Formula; Symmetry; Method; Result
ZnNiTe3O8; C2, #5; r²SCAN+U; volume 14.5 Å^3/atom
BaIrZn2; Cmcm, #63; DFT (r2SCAN); "first-neighbor distance r(Ir–Zn) 2.56 Å; first-neighbor distance r(Ba–Ir) 3.10 Å"
CaMnGe2O6; C2/c, #15; r²SCAN+U; "slope of E_g versus pressure -32.9 meV/GPa; calculated hydrostatic deformation potential of the gap (dE_g/dlnV) 3.18 eV; calculated slope of the minimum direct gap vs. ln(V/V_0) 1.83 eV; log-log slope of magnetic moment versus volume 0.07; B 96.7 GPa"
Mg3Pt3Al2; P63/mcm; DFT (r2SCAN); bulk modulus B 119 GPa
NbVRu2Sb2; Pm; hybrid DFT (HSE06); calculated band gap 1.01 eV
ZnSnSbP; I212121; r²SCAN+rVV10; "elastic stiffness constant C44 41.5 GPa; elastic stiffness constant C55 40.6 GPa; elastic stiffness constant C66 45.5 GPa"
K5AuO2I2; Pbam; r²SCAN with spin–orbit coupling; "spin-orbit-induced spin splitting in the valence band 0.00 meV; valence-band spin-splitting strength α_v 0.00 eV Å; magnitude of the conduction-band spin splitting 0.00 meV; spin-splitting strength α in the conduction band 0.00 eV Å"
La3ScS6; Pnnm, #58; DFT (r2SCAN); "b-axis hole effective mass 0.35 m_0; hole effective mass along [001] 1.1 m_0; m_h* (∥ a) 1.4 m_0"
ScIrSn; P63/mmc, #194; DFT (r2SCAN); "⟨q_Bader⟩(Sc) 1.58 e; ⟨q_Bader⟩(Ir) -1.73 e; ⟨q_Bader⟩(Sn) 0.16 e"
CaAu2Sb; Pmmm, #47; DFT (r2SCAN); "mean atoms-in-molecules (AIM) basin volume for Ca 13.5 Å^3; mean atoms-in-molecules (AIM) basin volume for Au 26.1 Å^3; mean atoms-in-molecules (AIM) basin volume for Sb 27.5 Å^3"
Na3USn2S6; C2/m, #12; DFT (r2SCAN); "n-type DOS effective mass 13 m_0; effective density of states at the conduction band edge at 300 K 1.2e+21 cm⁻³; gap to the next-higher conduction band in the same spin channel 0.00 eV; hole effective mass 0.94 m_0; DOS effective mass m*_DOS (holes) 2.6 m_0; hole effective density of states (Nv) at 300 K 1.1e+20 cm⁻³"
ordered K0.5Na1.5AuBi; Pm, #6; r²SCAN+rVV10 shifted to the HSE06 gap; "calculated onset energy in excess of the band gap E_g 0.32 eV; direct absorption onset at α = 10 μm⁻¹ 1.23 eV; absorption coefficient at 589 nm from direct transitions 52 per μm; η_max of an ideal 0.5 μm thick solar cell (direct transitions only) 18.8 %"